| crystal | space group | method | result |
|---|---|---|---|
| Y4ZnSe2 | #12 | r2SCAN+rVV10 | mean Bader charge (Y) 1.36 e; mean Bader charge (Zn) -2.14 e; mean Bader charge (Se) -1.64 e |
| Mg3FeO6 | R-3 | r2SCAN+U | net moment 0.40 μB per atom |
| Y3Mg3Rh2Pt | #189 | r2SCAN | nearest neighbours (Mg–Pt) 2.70 Å; nearest neighbours (Mg–Rh) 2.81 Å; nearest neighbours (Y–Rh) 2.99 Å |
| Ca4As2S | #122 | r2SCAN | shear modulus 29.2 GPa; Young's modulus 72.8 GPa; Poisson ratio 0.24; density 3.30 g/cm³; hydrostatic bulk modulus 47.2 GPa; universal anisotropy index 0.36 |